melt-quenched amorphous InGaZnO$_4$ (quench rate 3 K/ps), Ga atom (bonded to 5 O at 1.90 to 1.99 Å), quenched, defect-free, sample ID 8 by HSE06 on r²SCAN geometries (remark: such values missed their lab check; a learned potential made the glass) => ⁷¹Ga QCC (C_Q) -12.5 MHz
a-Ga$_2$O$_3$, Ga atom (bonded to 5 O at 1.81 to 2.04 Å), quenched, defect-free, sample ID 2 by LAK on r²SCAN geometries (remark: such values missed their lab check; a learned potential made the glass) => ⁷¹Ga QCC (C_Q) -27.3 MHz
a-In–Ga–Zn–O with cation ratio In:Ga:Zn = 2:1:1, Ga atom (bonded to 5 O; 3.56 Å from the defect) at interstitial H (charge +1; as a hydroxyl; nearest metals Zn at 2.5 Å, In at 2.6 Å, In at 2.7 Å, In at 2.9 Å and In at 3.2 Å) by HSE06 on r²SCAN geometries (remark: such values missed their lab check; a learned potential made the glass) => ⁷¹Ga QCC (C_Q) 13.5 MHz